Computed values

| Crystal | Space group | System | Theory | Remark | Result |
|---|---|---|---|---|---|
| Pd6In3Hf2Ga | Cmmm | - | r2SCAN meta-GGA | - | calculated band gap 0.00 eV |
| Au2ZnSnS4 (gold zinc tin sulfide) | I-42m | lattice fixed to that of Ag2ZnSnS4 | DFT (PBEsol) | without LO-TO splitting | ω_max(Γ) 314 cm-1 |
| In2Ga2AlP5 | I-4m2 | - | r2SCAN meta-GGA | - | lowest q = 0 optical phonon frequency ν_opt (minus sign if imaginary) 61.12 cm-1; directionally averaged lattice thermal conductivity κL at 300 K 35.83 W/(m K); basal-plane (⊥ c) lattice thermal conductivity at T = 300 K 41.77 W/(m K); mean κ_lat of the monoisotopic crystal at T = 300 K 36.36 W/(m K) |
| intermetallic Ta3Mo5 | P4mm | - | r2SCAN meta-GGA | - | formation energy -0.14 eV/atom |